Calculated properties

| compound | symmetry | case | functional | remark | result | experiment |
|---|---|---|---|---|---|---|
| AuCuIn$_{2}$ | P$\bar{3}$m1, trigonal | - | PBEsol | - | atomic volume 20.0 Å³ per atom | - |
| NbMoSe$_{2}$Te$_{2}$ | P$\bar{6}$m2, hexagonal | at 1.5 GPa | LDA | doubtful: the average over energy may be far from the value at the Fermi level itself, and can even change the other way | D(E) averaged from about 0.2 eV below to about 0.2 eV above E$_{F}$ 0.815 states/eV per atom | - |
| CdSe | P63mc | on the lattice of CdS | PBEsol | doubtful | total (electronic + ionic) dielectric constant 9.6 | unstrained CdSe (hexagonal, P63mc): static permittivity 10.2 |
| HfWN$_{2}$ | P3m1, trigonal | - | PET-OMat-S (machine-learned potential) | - | bulk elastic modulus 207 GPa | - |